Computed values

V₂GaC MAX phase, Li_V defect, 1 out of 16 by LDA -> density of states within about 0.4 eV of the Fermi energy 0.555 states/eV per atom
Te4 W3, (101̄1)-oriented film, roughly 14 angstroms thick by TASK -> E_vac − E_F 4.6 eV
MnCo (Pmma), (100) surface, 5.8 Å film by PBEsol (remark: doubtful) -> avg. NN distance r_NN 2.375 Å, slab thickness between the outermost nuclei 3.878 Å, shortest interatomic distance d_min 2.360 Å
Co3 In1 O8 Tl1 (No. 8) by PBEsol -> total magnetic moment per atom 0.1 μ_B/atom
Ni3 Pd1 Pt2(112̄0) surface (No. 156), 5.3 Å thick by PBEsol -> avg. NN distance r_NN 2.441 Å, slab thickness between the outermost nuclei 4.027 Å, shortest interatomic distance d_min 2.334 Å
Co1 Ni7 (No. 225), V_Ni× defect (next to 2 Co and 10 Ni), supercell of 32 atoms by PBEsol -> density of states within about 0.4 eV of the Fermi energy 1.427 states/eV per atom, spin polarisation in the vicinity of the Fermi level -69.08 %, cell spin magnetic moment 24.48 μ_B, maximum atom-resolved spin moment 1.801 μ_B
Cu2CdGeSe2Te2 (Fmm2), As substituting for Te, 1 in 8 by r²SCAN -> density of states within about 0.4 eV of the Fermi energy 0.275 states/eV per atom
Ba1 Ga6 Ni4 (No. 187), Hᵢ× defect, supercell of 33 atoms by AM05 -> density of states within about 0.4 eV of the Fermi energy 0.413 states/eV per atom
Sr4IrAu (P4/mmm), (101) surface, 16.9 Å film by LDA (remark: doubtful: it includes the strain energy of another functional's geometry) -> surface energy 0.8 J m⁻²
Cd4Hg3Se2Te5 (P1) by HSE06 -> theoretical largest gap near E_F 0.594 eV, theoretical E_LUMO − E_HOMO 0.594 eV
Ca1 N1 O2 Ta1 (No. 140) by r²SCAN -> harmonic mean of the directional hole effective masses 0.395 m0
In1 Se3 Y1 (No. 156), 2D sheet, thickness 1 layer by rVV10 (remark: doubtful: the gap is so narrow that the bands may be inverted) -> m_e* 0.16 m0